First-principles data

compound  method  shortest adsorbate-to-substrate Cu–Al bond distance [angstrom]  shortest Cu-Cu bond length at the adsorbate/surface interface [angstrom]  shortest adsorbate-to-substrate C–Al bond distance [angstrom]  shortest adsorbate-to-substrate O–Al bond distance [angstrom]  maximum C-C bond length within the adsorbate [angstrom]  longest Cu-O bond length in the adsorbate [angstrom]
Cu(CH3C(O)CHC(CH2)O) adsorbed on Al/Cu-terminated η2-CuAl(001) (axes b < c < a)  rev-vdW-DF2  2.41  2.44  2.17  1.87  1.49  2.22